DFT results

GaF3(01-12) at its sixfold site, reaction Ga* + 3 F* + 2 HCl(g) → Ga vacancy + GaFCl2(g) + 2 HF(g) at a top Ga atom (originally bonded to 6 F), 2.01 nm² cell | HSE06-D3(BJ)//r2SCAN+rVV10 (remark: r2SCAN+rVV10 missed its lab check on which materials etch) | overall reaction energy per removed atom 3.19 eV
CoCl₂ (bulk) (R-3m), etch reaction CoCl2(s) + CH4(g) → CoCl(CH3)(g) + HCl(g) | rev-vdW-DF2//r2SCAN+rVV10 (remark: only r2SCAN+rVV10 has a lab check's verdict) | overall reaction energy per removed atom 3.78 eV
β-ZrF4(100), reaction Zr* + 4 F* + 2 Sn(acac)2(g) → Zr vacancy + ZrF2(acac)2(g) + 2 SnF(acac)(g) at a top Zr atom (originally bonded to 6 F), 1.54 nm² cell | HSE06-D3(BJ)//r2SCAN+rVV10 (remark: r2SCAN+rVV10 missed its lab check on which materials etch) | overall reaction energy per removed atom 2.22 eV
amorphous Al2O3 with 7.2 F per nm², reaction Al* + 3 F* + 3 SiH4(g) → Al vacancy + AlH3(g) + 3 SiH3F(g) at a top Al atom (originally bonded to 2 O and 2 F), 1.11 nm² cell | rev-vdW-DF2//r2SCAN+rVV10 (remark: r2SCAN+rVV10 missed its lab check on which materials etch; one patch of a glass that a learned potential made; the surface is metastable, as it has a lower form) | overall reaction energy per removed atom 4.57 eV